## iPr-dad adsorbed on Si-terminated NiSi2(111), iPr-dad: 1,4-diisopropyl-1,4-diazabutadiene
detailed balance with unit sticking on r²SCAN+rVV10//rev-vdW-DF2 results
remark: the same calculation in rev-vdW-DF2 missed its lab check on binding energies
log10 of the desorption rate constant in s⁻¹ (200 °C): -11.7
log10 of the desorption rate constant in s⁻¹ (300 °C): -6.3
log10 of the desorption rate constant in s⁻¹ (400 °C): -2.6

## a-Al₂O₃, one He atom, most favorable site in one cell, center to nearest glass atom 2.59 Å before insertion, shortest contact after insertion 2.63 Å for He–O, no thermal motion
r²SCAN+rVV10 results
remark: a learned potential made the glass
harmonic wavenumber of the guest with the glass held still (highest mode): 260 cm-1
harmonic wavenumber of the guest with the glass held still (2nd highest mode): 220 cm-1
harmonic wavenumber of the guest with the glass held still (3rd highest mode): 190 cm-1

## 4-layer stack of BN in Ab Ca Ab Bc stacking, anion positions in capital letters, lowest atomic plane first
rev-vdW-DF2 with spin-orbit coupling results
remark: not checked against measurements
valence band maximum relative to the vacuum above (at 0.98 of the way from Γ to K): -5.810 eV
share of the valence band maximum on layer 1 from the bottom: 5 %
share of the valence band maximum on layer 2 from the bottom: 93 %
share of the valence band maximum on layer 3 from the bottom: 2 %
share of the valence band maximum on layer 4 from the bottom: 0.00 %
conduction band minimum relative to the vacuum above (at M): -1.577 eV

## H-covered Mo(110) at a coverage of 7.2 H atoms/nm², starting from the clean surface, 0.84 nm² supercell
r²SCAN+rVV10 results
mean Bader charge before the modification (surface Mo bonded to 2 H of the added atoms): -0.07 e
mean Bader charge after the modification (surface Mo bonded to 2 H of the added atoms): 0.24 e
mean length of the intact back bonds to Mo before the modification (surface Mo bonded to 2 H of the added atoms): 2.695 Å
mean length of the intact back bonds to Mo after the modification (surface Mo bonded to 2 H of the added atoms): 2.713 Å

## vacuum-separated ZrO₂ (011) slab containing 8 cation layers and constructed from the monoclinic structure (space group P21/c), -1.5% in-plane biaxial strain, unpassivated
PBEsol on r²SCAN+rVV10 geometries results
remark: not checked against measurements
surface energy (mean of both faces, relative to the equally strained crystal): 1.51 J/m²
energy relative to the bulk monoclinic (P21/c) phase without strain: 444.8 meV per cation
energy of the equally strained crystal that it was cut from relative to the bulk monoclinic (P21/c) phase without strain: 11.7 meV per cation
magnitude of the difference between its faces' vacuum levels: 0.00 eV

## H interstitial in amorphous In-Ga-Zn-O (In:Ga:Zn = 2:1:3), in charge state -1, bonded as H–O(Zn)2(In) with O–Zn 1.95, 2.03 Å and O–In 2.40 Å, next O 2.23 Å from H
r2SCAN results
remark: a learned potential made the glass; this method's wavenumbers just missed their lab check
harmonic O-H stretch wavenumber: 3670 cm-1
O-H bond length: 0.970 Å
Bader charge of H: 0.59 e

## the reaction Ru(cyclo[C(C(CH3)2)CHCHC(CH3)CHCH])* → Ru* + cyclo[C(C(CH3)2)CHCHC(CH3)CHCH]* on Ru(0001)
harmonic transition-state theory on RPBE//rev-vdW-DF2 results
remark: the barrier may be too low, as DFT didn't follow the whole path
log10 of the forward rate constant in s⁻¹ (200 °C): 5.6
log10 of the forward rate constant in s⁻¹ (300 °C): 6.7
log10 of the forward rate constant in s⁻¹ (400 °C): 7.4
log10 of the backward rate constant in s⁻¹ (300 °C, per site at unit coverages): 4.5

## P-substituted Al₃Ti(110) (Al-terminated, one Al → P, site depth 1.1 Å)
rev-vdW-DF2 results
height of P above the clean surface's top atoms: -1.03 Å
displacement of P from the lattice site: 0.07 Å
distance from P to the nearest Ti: 2.55 Å
distance from P to the nearest Al: 2.77 Å
Bader charge of P: -1.51 e
largest displacement of a host atom: 0.17 Å

## OH on the (0001) face of β-Si₃N₄ with surface densities of 6.0 nm⁻² F and 6.0 nm⁻² NH, non-dissociative adsorption, θ = 0.67 nm⁻²
r²SCAN+rVV10 results
remark: the gap nearly closes, so it's sensitive to the cell and method; a bond of the surface opens
nonlocal dispersion term of the adsorption energy: -0.11 eV
zero-point energy change on adsorption: 0.17 eV
highest harmonic wavenumber of the adsorbate: 3596 cm-1

## gaseous ReOF2, name: difluorooxorhenium
binary-encounter-Bethe (BEB) theory on Hartree-Fock orbitals with an ωB97M-V threshold results
remark: not checked against measurements; Hartree-Fock's electronic state may differ from DFT's
electron-impact ionization rate coefficient (Maxwellian electrons, kT = 2 eV): 9e-17 m³/s
electron-impact ionization rate coefficient (Maxwellian electrons, kT = 3 eV): 7.8e-16 m³/s
electron-impact ionization rate coefficient (Maxwellian electrons, kT = 5 eV): 5.8e-15 m³/s
electron-impact ionization rate coefficient (Maxwellian electrons, kT = 10 eV): 3.6e-14 m³/s

## surface reaction Al(CH₃CH(CH₂)CH₃)2(ads) + RhCl(PF₃)₂(ads) → Al(CH₃CH(CH₂)CH₃)2Cl(ads) + Rh(PF₃)₂(ads) on Al/Rh-terminated RhAl(110)
RPBE//rev-vdW-DF2 results
remark: no saddle, as the path falls straight to the products
energy of the proposed path's top above the separately adsorbed reactants: 0.05 eV

## hexagonal SrNi₃Ge₂ in P6₃/mmc, geometry optimized at the r²SCAN level
LAK + Boltzmann transport with a constant mean free path results
remark: not checked against measurements
transverse orbital magnetoresistance Δρ/ρ (averaged over three axes, with field times mean free path at 100 T nm): 2.0 %
transverse orbital magnetoresistance Δρ/ρ (averaged over three axes, with field times mean free path at 1000 T nm): 44 %
longitudinal orbital magnetoresistance Δρ/ρ (averaged over three axes, with field times mean free path at 100 T nm): 1.1 %
longitudinal orbital magnetoresistance Δρ/ρ (averaged over three axes, with field times mean free path at 1000 T nm): 9.7 %

## titanium(III) nitride, diffusion of the As_N-v_N complex, path: the lowest for long-range travel
RPBE results
remark: a rival form or path lies close; not checked against measurements
migration volume (positive if pressure raises the barrier): 7.1 Å³
slope of the migration barrier with tensile biaxial strain in the (001) plane (minimum over orientations): -254 meV/%
slope of the migration barrier with tensile biaxial strain in the (001) plane (maximum over orientations): -144 meV/%
slope of the migration barrier with tensile strain under uniaxial stress along [100] (minimum over orientations): -103 meV/%
slope of the migration barrier with tensile strain under uniaxial stress along [100] (maximum over orientations): -14 meV/%

## rutile tin(IV) oxide, In_Sn defect, most stable geometry for each charge state
HSEsol results
remark: not checked against measurements
lowest principal value of the elastic dipole (positive if it expands the crystal) (charge -1, Fermi level at the valence band top): 4.2 eV
middle principal value of the elastic dipole (positive if it expands the crystal) (charge -1, Fermi level at the valence band top): 7.0 eV
highest principal value of the elastic dipole (positive if it expands the crystal) (charge -1, Fermi level at the valence band top): 8.2 eV

## amorphous indium gallium zinc oxide with an atomic ratio of In:Ga:Zn = 1:1:2, Ga atom (bonded to 4 O; 3.88 Å from the defect) at an O vacancy (charge +2; the missing O was bonded to 1 In, 1 Ga and 2 Zn; nearest metals Zn at 1.7 Å, In at 2.3 Å, Ga at 2.5 Å, Zn at 3.1 Å and Zn at 3.3 Å)
r2SCAN results
remark: such values missed their lab check; a learned potential made the glass; includes a lasting rearrangement of the glass
quadrupole coupling C_Q of ⁷¹Ga: -11.5 MHz
field-gradient asymmetry η: 0.66

## wurtzite ZnO in P63mc, Ag on Zn's site, charge 0, spin 1/2, about C3v symmetry, nucleus: O with 4 Zn at 1.97 Å, 4.96 Å from the atom with the most spin, mean of 3 alike
HSE06 results
isotropic ¹⁷O hyperfine coupling a: -2.26 MHz
axial ¹⁷O hyperfine coupling b (A∥ = a + 2b): -1.75 MHz
quadrupole coupling eQVzz/h of ¹⁷O: -0.12 MHz
field-gradient asymmetry η: 0.45
net spin on the atom (in its Voronoi cell): 0.009 electrons
net p spin on the atom (in its PAW sphere): 0.008 electrons